DFT results

Within SevenNet-l3i5 (machine-learned potential), Ga2GeO5 [Cmcm] is found to have a ΔEf of -1.72 eV per atom.
AuCu5Sn6 [P-31m] was studied in PET-OMat-S (machine-learned potential), where its elastic constant C44 equals 33.51 GPa, its Poisson's ratio νH in the Hill approximation equals 0.313, its longitudinal wave velocity of the polycrystalline aggregate equals 3.609 km/s, its transverse sound velocity vt of the polycrystalline aggregate equals 1.882 km/s and its Debye temperature from elastic constants equals 230.0 K.
Tin incorporated on the beryllium sublattice in zincblende BeSe [F-43m] (1/16 substitution) was studied in GW (G0W0 from r2SCAN), where its calculated energy of the lowest unoccupied state relative to the highest occupied state equals 1.635 eV.
LaSeO3F [P2_1/m] was studied in DFT (PBEsol) (remark: without LO-TO splitting), where its highest phonon wavenumber at q = 0 (without LO–TO splitting) equals 820 1/cm.
Within MACE-MPA-0 (machine-learned potential), a neutral bromine vacancy (site 2 of 3) in MoBr4 [C2/m] (Mo-rich limit, 30-atom supercell) (remark: doubtful: it includes the strain energy of another functional's geometry) is found to have an E_f of 0.66 eV.
A (110)-oriented film of GaRuMg (ca. 14 Å thick) was studied in DFT (r2SCAN), where its electronic DOS in a window of about ±0.2 eV centered on the Fermi energy equals 0.499 states/eV per atom.
Within hybrid DFT (HSE06), a (10-10)-oriented Al3PdMg3Ge2 surface [P-62m] (17.5 Å slab) is found to have a calculated energy gap of 0.00 eV.
A neutral La-on-Ga antisite in rhombohedral LaGaO3 [R-3c] (30-atom cell) was studied in DFT (r2SCAN), where its average outward relaxation of the first-neighbor shell around the defect equals 0.229 angstrom and its maximum atomic displacement in the host lattice equals 0.663 angstrom.